Formula	Symmetry	lab value	Method	Result
LiMg2In2	C2/m	-	DFT-r2SCAN	crystallographic density Dx 4.35 g/cc; energy relative to competing phases 43 meV per atom; cohesive energy of the solid 2.14 eV per atom; DOS at the Fermi level 0.32 per eV per atom
CsThAu4	R-3m	-	DFT-r2SCAN	crystallographic density Dx 10.02 g/cc; cohesive energy of the solid 3.87 eV per atom; DOS at the Fermi level 0.536 per eV per atom
NaBa2MnH6	Fm-3m	-	DFT-r2SCAN	crystallographic density Dx 4.19 g/cc; energy relative to competing phases 58 meV per atom; cohesive energy of the solid 2.65 eV per atom; DOS at the Fermi level 0.26 per eV per atom
jadeite (NaAlSi2O6)	C2/c	density = 3.33 g/cm³ (jadeite, polycrystal, natural jade)	DFT-r2SCAN	crystallographic density Dx 3.34 g/cc; energy relative to competing phases -6 meV per atom; cohesive energy of the solid 6.11 eV per atom
Zr(SO4)(SeO3)	P3	-	DFT-PBEsol	crystallographic density Dx 3.19 g/cc
ZrCoC2	Amm2	-	DFT-r2SCAN	crystallographic density Dx 6.80 g/cc; cohesive energy of the solid 6.70 eV per atom; DOS at the Fermi level 0.633 per eV per atom
CsRb2Ag3Bi2	R3m	-	DFT-r2SCAN	crystallographic density Dx 5.91 g/cc; energy relative to competing phases 27 meV per atom; cohesive energy of the solid 2.24 eV per atom
La3Sn	P63/mmc	-	r²SCAN+rVV10	crystallographic density Dx 7.04 g/cc; energy relative to competing phases 19 meV per atom; cohesive energy of the solid 4.60 eV per atom; DOS at the Fermi level 1.16 per eV per atom
AlTeBr3Cl4	R3	-	r²SCAN+D4	crystallographic density Dx 2.60 g/cc
Fe2VSi	Fm-3m	-	DFT-r2SCAN	crystallographic density Dx 7.10 g/cc; energy relative to competing phases -21 meV per atom; cohesive energy of the solid 5.03 eV per atom; DOS at the Fermi level 0.36 per eV per atom
Mg3Pd3InSb2	P3m1	-	DFT-r2SCAN	crystallographic density Dx 6.63 g/cc; energy relative to competing phases 33 meV per atom; cohesive energy of the solid 3.38 eV per atom; DOS at the Fermi level 0.31 per eV per atom
Hg2NbMoSe4	Pmm2	-	optB88-vdW	crystallographic density Dx 7.83 g/cc; DOS at the Fermi level 0.52 per eV per atom
tin hexathiohypodiphosphate	Pc	density = 3.56 g/cm³	DFT-r2SCAN	crystallographic density Dx 3.31 g/cc; energy relative to competing phases -31 meV per atom; cohesive energy of the solid 3.52 eV per atom
K2LiCoH6	P-3m1	-	DFT-r2SCAN	crystallographic density Dx 1.97 g/cc; energy relative to competing phases -47 meV per atom; cohesive energy of the solid 2.58 eV per atom
ZrZnIn2	P4/mmm	-	DFT-PBEsol	crystallographic density Dx 8.23 g/cc; DOS at the Fermi level 0.27 per eV per atom
bismuth tellurium iodide	P3m1	density = 6.91 g/cm³	r²SCAN+rVV10	crystallographic density Dx 6.68 g/cc; energy relative to competing phases -31 meV per atom; cohesive energy of the solid 2.58 eV per atom